Computed values

Calculations on Li2AcBS4 (space group I-42m) with r2SCAN+D3(BJ)-ATM yield a mean high-frequency relative permittivity of 5.274, a static refractive index n(0) averaged over directions of 2.296 and a Δn (n_e − n_o) of 0.044.